DFT results

## PaNiP (P63/mmc), wavelength: 633, thickness: 10
r²SCAN, from the optical spectrum results
intraband plasma frequency: 1.40 eV